Calculated properties

| Formula | Symmetry | Functional | Directional harmonic mean hole mass ⟨1/mh*⟩⁻¹ [m₀] |
|---|---|---|---|
| Sr2MgPbS4 | P2/m | LDA | 0.527 |